{"formula": "Ag1 Cd2 Ga1 O4", "sg": "Aem2, orthorhombic", "xc": "DFT-PBEsol", "reflectance R at λ = 589 nm [%]": 14.02, "optical constant n at 589 nm": 2.009, "extinction coefficient at 589 nm": 0.541, "optical constant n at 193 nm": 1.913, "extinction coefficient at 193 nm": 0.757}
{"formula": "Co8 Ga2 In1 Ti2 Zn3", "sg": "I4/mmm, tetragonal", "case": "in the Ti2Rh8Zn3InGa2 lattice", "xc": "DFT-PBEsol", "reflectance R at λ = 589 nm [%]": 55.16, "optical constant n at 589 nm": 3.046, "extinction coefficient at 589 nm": 3.286, "optical constant n at 193 nm": 1.487, "extinction coefficient at 193 nm": 2.339}
{"formula": "CrRuFeAl", "sg": "F-43m", "xc": "DFT (r2SCAN)", "reflectance R at λ = 589 nm [%]": 61.88, "optical constant n at 589 nm": 4.080, "optical constant n at 193 nm": 1.315}
{"formula": "ordered Cd0.75Zn0.25S0.75Se0.25", "sg": "P4/mmm, tetragonal", "xc": "SOGGA", "reflectance R at λ = 589 nm [%]": 33.37, "optical constant n at 589 nm": 3.719, "extinction coefficient at 589 nm": 0.237, "optical constant n at 193 nm": 1.313, "extinction coefficient at 193 nm": 1.921}